First-principles data

A gold substitutional on boron (Au_{B}) in h-boron nitride (P6₃/mmc) was studied in HSE06 hybrid DFT (remark: spin-orbit coupling matters here, and is left out; less sure for a partly filled d or f shell; the host's gap may be too narrow), where its transition level ε(+/0) measured from the VBM equals 0.83 eV, its transition level ε(+/0) measured down from the CBM equals 4.68 eV, its transition level ε(0/-) measured from the VBM equals 2.94 eV, its transition level ε(0/-) measured down from the CBM equals 2.57 eV, its transition level ε(-/2-) measured from the VBM equals 3.62 eV and its transition level ε(-/2-) measured down from the CBM equals 1.89 eV.

Ga on Si's site in alpha-quartz SiO2 (P3221) (net spin 1 μB at charge 0 and 0 μB at charge -1) was studied in HISS (remark: this method missed its lab check), where its transition level ε(0/-) measured from the VBM equals 2.03 eV and its transition level ε(0/-) measured down from the CBM equals 6.95 eV.

A manganese substitutional on hafnium (Mn_{Hf}) in ordered Hf₀.₅Zr₀.₅O₂ (Pc) (net spin moment: 4 μB for charge -1, 5 μB for charge -2) was studied in HSE06 hybrid DFT, where its transition level ε(-/2-) measured from the VBM equals 2.71 eV and its transition level ε(-/2-) measured down from the CBM equals 2.91 eV.

A nitrogen–vacancy defect pair (N_{O}–V_{La}) in A-type lanthana (minimum-energy configuration at every charge state) was studied in DD-r²SCAN (remark: not checked against measurements), where its transition level ε(2+/+) measured from the VBM equals 2.64 eV, its rate of change with pressure of E_T − E_V for the (+2/+1) level equals -27 meV/GPa and its pressure dependence of the (+2/+1) level depth below E_C, d(E_C − E_T)/dP equals 30 meV/GPa.

Within G0W0@r²SCAN + r²SCAN relaxation energies, B on O's site in cubic Y2O3 (Ia-3) (remark: an unsure finite-size correction; a charge may not be stable; the host's gap may be too narrow; the carriers probably lie mostly on the host's atoms; not converged with the cell's size; not checked against measurements) is found to have a transition level ε(4+/3+) measured from the VBM of 2.73 eV.

Within r²SCAN with HSE06 band edges + a polaron self-interaction correction, a potassium substitutional on silicon (K_{Si}) in beta-silicon nitride (remark: an unsure finite-size correction; the host's gap may be too narrow) is found to have a transition level ε(2-/3-) measured from the VBM of 3.11 eV and a transition level ε(2-/3-) measured down from the CBM of 2.66 eV.

Te on S's site in free-standing monolayer 1T-PtS2 was studied in r²SCAN+rVV10 + SOC (remark: such values missed their lab check), where its transition level ε(+/0) measured from the VBM equals -0.29 eV, its transition level ε(+/0) measured down from the CBM equals 2.30 eV, its absolute (+1/0) transition level (vacuum level = 0) equals -6.89 eV, its transition level ε(0/-) measured from the VBM equals 2.32 eV, its transition level ε(0/-) measured down from the CBM equals -0.30 eV and its absolute (0/-1) transition level (vacuum level = 0) equals -4.28 eV.

Within DD-r²SCAN, interstitial F in InGaZnO4 (P2/m) (with its cations ordered, in its lowest form at each charge) (remark: not checked against measurements) is found to have a transition level ε(0/-) measured from the VBM of 1.47 eV, a rate of change with pressure of E_T − E_V for the (0/-1) level of -24 meV/GPa and a pressure dependence of the (0/-1) level depth below E_C, d(E_C − E_T)/dP of 47 meV/GPa.